formula  system  measured  theory  T$_c$ (isotropic Migdal–Eliashberg) [K]
cubic antiperovskite Ni$_3$ZnN  spin-orbit: if heavy  superconducting temperature = 3 K (perovskite, approximate)  isotropic Eliashberg theory in r2SCAN  10.0